crystal; system; theory; remark; C_Q (e²qQ/h) of ¹⁷O [MHz]
InGaZnO4 in a low-density amorphous state at 5.53 g/cm³; O atom (bonded to 1 In, 1 Ga and 2 Zn at 1.91 to 2.24 Å), defect-free, melt-quenched sample 2; r2SCAN with semicore states; "such values missed their lab check; a learned potential made the glass"; -1.95
In-Ga-Zn oxide (amorphous, 4:1:1 metal atomic ratio); "O atom (bonded to 2 In and 1 Ga; 3.26 Å from the defect) at interstitial H (charge -1; as a hydroxyl; nearest metals In at 2.4 Å, Zn at 2.6 Å, In at 2.8 Å, In at 2.8 Å and In at 3.1 Å)"; LAK on r2SCAN geometries; "such values missed their lab check; a learned potential made the glass; metals trap two of the electrons, and in HSE06 such forms are almost never as stable as charge +1; includes a lasting rearrangement of the glass; the sign means little, as η is near 1"; 4.52
In2O3 with an amorphous structure; "O atom (bonded to 4 In; 2.61 Å from the defect) at interstitial H (charge -1; as H on metal; nearest metals In at 1.8 Å, In at 2.0 Å, In at 2.2 Å, In at 3.0 Å and In at 3.4 Å)"; HSE06 on r2SCAN geometries; "such values missed their lab check; a learned potential made the glass; usually not the lowest form at this charge; includes a lasting rearrangement of the glass"; 3.22